DFT results

tetragonal Hg$_{3}$SeTe$_{2}$ (space group I$\bar{4}$m2) was studied in DFT-r2SCAN, where its lattice constant a equals 4.578 Å, its lattice constant c equals 19.17 Å, its density equals 7.737 g/cm³, its mean distance to the nearest neighbour equals 2.773 Å, its shortest distance from Te to its first shell of neighbours equals 2.828 Å and its longest distance from Te to its first shell of neighbours equals 2.834 Å.
CdSiS3 (space group R-3) was studied in optPBE-vdW, where its bulk modulus equals 70 GPa.
Within DD-PBE0, rhombohedral BeZnTe$_{2}$ (space group R3m) is found to have a calculated band gap of 2.50 eV.
Within PET-OMat-S (machine-learned potential), rhombohedral Sr$_{2}$AuAl (space group R3m) is found to have a volume of 35.8 Å³ per atom.
tetragonal ScAl$_{2}$N$_{3}$ (space group I$\bar{4}$m2) (-1.5% [100] uniaxial strain) was studied in DFT-r2SCAN, where its volume equals 11.6 Å³ per atom.
rhombohedral MgCdZn$_{3}$S$_{5}$ (space group R3m) was studied in DFT (LDA) (remark: doubtful: it includes the strain energy of another functional's geometry), where its formation energy equals -0.94 eV per atom.
Within DFT-HSE06, cubic HfRuCoGa (space group F$\bar{4}$3m) is found to have a bulk modulus of 208 GPa.
tetragonal Sc$_{2}$O$_{2}$BrI (space group P4mm) was studied in rev-vdW-DF2, where its density equals 4.669 g/cm³, its mean distance to the nearest neighbour equals 2.442 Å, its lattice constant a equals 3.667 Å, its lattice constant c equals 8.692 Å and its mean distance from the Sc site to its 4 nearest neighbours equals 2.094 Å.
Within DFT-PBEsol, tetragonal BaZnGa$_{2}$Al (space group I$\bar{4}$m2) is found to have a formation energy of -0.40 eV per atom.
Within DFT-PBEsol, orthorhombic AgGeNO (space group Pmmn) is found to have an elastic Debye temperature of 379.2 K.
monoclinic ZnCu$_{2}$GeTeSe$_{3}$ (space group Cm) was studied in PBEsol0, where its calculated band gap equals 1.18 eV.
Within DFT-PBEsol, orthorhombic W$_{2}$Ti (space group Cmcm) is found to have a volume of 15.6 Å³ per atom.